{"compound": "intermetallic Sr₂PtAg", "space_group": "No. 38", "method": "DFT (r2SCAN)", "Im ε_inter at ħω = 3 eV": 7.3, "Im ε_inter at ħω = 5 eV": 3.0}
{"compound": "intermetallic Mg₂Pd₅", "space_group": "No. 15", "method": "DFT (r2SCAN)", "volume per atom [Å^3/atom]": 15.3}
{"compound": "intermetallic Ba₂PdGa₁₀", "space_group": "No. 139", "method": "DFT (r2SCAN)", "Ba-site Vzz [×10²¹ V/m²]": 2.72, "Ba quadrupolar asymmetry parameter ηQ": 0.00, "magnitude of CQ(Ba) [MHz]": 15.5, "maximum barium nuclear quadrupole resonance (NQR) frequency [MHz]": 7.77}
{"compound": "intermetallic CaAg₂Ga₃", "space_group": "No. 191", "method": "DFT (r2SCAN)", "Ca 3d partial density of states at the Fermi level per eV per Ca atom": 0.28, "Ag 4d partial density of states at the Fermi level per eV per Ag atom": 0.054, "Ga 4s partial density of states at the Fermi level per eV per Ga atom": 0.068, "Ga 4p partial density of states at the Fermi level per eV per Ga atom": 0.29}
{"compound": "intermetallic Mg₄In₃Sn", "space_group": "No. 51", "method": "DFT (r2SCAN)", "average Bader volume of Mg [Å3]": 8.2, "average Bader volume of In [Å3]": 37.0, "average Bader volume of Sn [Å3]": 40.0}
{"compound": "strontium gallium carbide SrGaC", "space_group": "No. 12", "method": "DFT (r2SCAN)", "remark": "metallic, and in good metals electrons carry most of the heat", "Pugh's ratio B/G": 1.61, "longitudinal wave velocity [km s⁻¹]": 4.55, "transverse speed of sound [km s⁻¹]": 2.65, "average elastic wave velocity vm [km s⁻¹]": 2.94, "Debye temperature (ΘD) [K]": 311, "minimum phonon thermal conductivity [W/m-K]": 0.69}
{"compound": "CeYS3", "space_group": "Pnma", "method": "DFT (r2SCAN)", "calculated E_gap [eV]": 0.17}
{"compound": "intermetallic Ag₃Au₄", "space_group": "No. 139", "method": "DFT (r2SCAN)", "optical dielectric constant (real part, 633 nm)": -14, "absorptive part ε2 of the complex permittivity for 633 nm light": 3.5}
{"compound": "YMg4Pd15", "space_group": "P4/mmm", "method": "DFT (r2SCAN)", "volume per atom [Å^3/atom]": 15.6}
{"compound": "Y2Cu2Zn", "space_group": "Immm", "method": "DFT (r2SCAN)", "G [GPa]": 25.4, "E [GPa]": 68.8, "Poisson's ratio": 0.35, "crystal density [g/cm3]": 6.29, "bulk modulus of elasticity [GPa]": 78.5, "universal anisotropy index A^U": 0.98}
{"compound": "CaCuZn", "space_group": "Pnma", "method": "DFT (r2SCAN)", "Ca 3d partial density of states at the Fermi level per eV per Ca atom": 0.57, "Cu 3d partial density of states at the Fermi level per eV per Cu atom": 0.067, "Zn 3d partial density of states at the Fermi level per eV per Zn atom": 0.006}
{"compound": "silver ruthenium chloride Ag₂RuCl₆", "space_group": "No. 2", "method": "r2SCAN+rVV10", "density of states effective mass for electrons [mₑ]": 1.9, "effective conduction band density of states (300 K) [per cm³]": 6.6e+19, "splitting between the lowest CB and the next like-spin CB [eV]": 0.12, "effective mass (holes) [mₑ]": 3.5, "hole DOS effective mass [mₑ]": 5.1, "Nv at 300 K [per cm³]": 2.9e+20}
{"compound": "YAu2Si2", "space_group": "P4/nmm", "method": "DFT (r2SCAN)", "crystal density [g/cm3]": 9.64}
{"compound": "intermetallic HoPtSn", "space_group": "No. 189", "method": "DFT (r2SCAN)", "NN Pt–Sn separation [angstrom]": 2.78, "NN Ho–Pt separation [angstrom]": 3.02}
{"compound": "Y3RhPt2", "space_group": "Cmmm", "method": "DFT (r2SCAN)", "average Bader volume of Y [Å3]": 14.4, "average Bader volume of Rh [Å3]": 25.7, "average Bader volume of Pt [Å3]": 27.7}
{"compound": "calcium bismuth phosphide Ca₅BiP₂", "space_group": "No. 140", "method": "r2SCAN+rVV10", "average net Bader charge per Ca atom [e]": 1.34, "average net Bader charge per Bi atom [e]": -2.11, "average net Bader charge per P atom [e]": -2.08}
{"compound": "elpasolite LaLiCs₂Cl₆", "method": "r2SCAN+rVV10", "Cs-site Vzz [×10²¹ V/m²]": 0.00, "Li-site Vzz [×10²¹ V/m²]": 0.00, "La-site Vzz [×10²¹ V/m²]": 0.00, "Cl-site Vzz [×10²¹ V/m²]": 2.26, "Cl quadrupolar asymmetry parameter ηQ": 0.00, "magnitude of CQ(Cl) [MHz]": 4.47}
{"compound": "Ca3LaSi8", "space_group": "P-4m2", "method": "DFT (r2SCAN)", "optical dielectric constant (real part, 633 nm)": -1.5, "absorptive part ε2 of the complex permittivity for 633 nm light": 15}
{"compound": "magnesium palladium antimonide Mg₂Pd₉Sb", "space_group": "No. 123", "method": "DFT (r2SCAN)", "volume per atom [Å^3/atom]": 15.5}
{"compound": "Hf2Ta2Rh", "space_group": "I4/mmm", "method": "DFT (r2SCAN)", "G [GPa]": 64.3, "E [GPa]": 171, "Poisson's ratio": 0.33, "crystal density [g/cm3]": 14.9, "bulk modulus of elasticity [GPa]": 172, "universal anisotropy index A^U": 0.14}
{"compound": "intermetallic Zr₆FePd₂", "space_group": "No. 189", "method": "DFT (r2SCAN)", "Zr 4d partial density of states at the Fermi level per eV per Zr atom": 1.13, "Fe 3d partial density of states at the Fermi level per eV per Fe atom": 0.74, "Pd 4d partial density of states at the Fermi level per eV per Pd atom": 0.27}
{"compound": "CaBi2Ta2O9", "space_group": "C2/m", "method": "DFT (r2SCAN)", "density of states effective mass for electrons [mₑ]": 1.0, "effective conduction band density of states (300 K) [per cm³]": 2.7e+19, "CB1–CB2 separation [eV]": 0.13, "effective mass (holes) [mₑ]": 3.1, "hole DOS effective mass [mₑ]": 7.3, "Nv at 300 K [per cm³]": 4.9e+20}
{"compound": "titanium chromium aluminum carbide TiCrAlC", "space_group": "No. 164", "method": "DFT (r2SCAN)", "average net Bader charge per Ti atom [e]": 1.41, "average net Bader charge per Cr atom [e]": 0.57, "average net Bader charge per Al atom [e]": -0.20, "average net Bader charge per C atom [e]": -1.78}
{"compound": "rubidium praseodymium yttrium selenide Rb₃Pr₂YSe₆", "space_group": "No. 12", "method": "r2SCAN+rVV10", "energy separation between the two highest valence bands [eV]": 0.00}